Calculated properties

Formula & Space group & Case & Theory & Remark & Result \\
\hline
CdSnSbAs & Cc & electrons & r²SCAN + SOC & The undoped crystal's own electrons and holes change the coefficient by 10 μV/K or more up to 10¹⁸ per cm³ at 300 K, up to 10¹⁸ at 600 K and up to 10¹⁹ at 900 K, and the second set's often at heavier doping and lower temperature too. Those values hang on the gap, and on giving electrons and holes the same relaxation time. r2SCAN usually makes a gap too narrow. HSE06 gives these bands a gap of 0.09 eV & Seebeck coefficient S at T = 900 K and doping concentration 1e+18 cm⁻³ -67 uV/K; Seebeck coefficient S at T = 900 K and doping concentration 1e+19 cm⁻³ -110 uV/K; Seebeck coefficient S at T = 900 K and doping concentration 1e+20 cm⁻³ -146 uV/K \\
Ca$_{5}$Te$_{4}$Se & Immm & electrons & HSE06 + SOC & - & Seebeck coefficient S at T = 900 K and doping concentration 1e+18 cm⁻³ -623 uV/K; Seebeck coefficient S at T = 900 K and doping concentration 1e+19 cm⁻³ -425 uV/K; Seebeck coefficient S at T = 900 K and doping concentration 1e+20 cm⁻³ -233 uV/K; Seebeck coefficient S at T = 900 K and doping concentration 1e+21 cm⁻³ -82 uV/K \\